DFT results

BaSrVSnO6 [P3m1] by PBE -> enthalpy of formation -2.25 eV per atom
SnC [P6_3/mmc] by PET-OMat-S (machine-learned potential) (remark: doubtful: it includes the strain energy of another functional's geometry) -> enthalpy of formation 1.28 eV per atom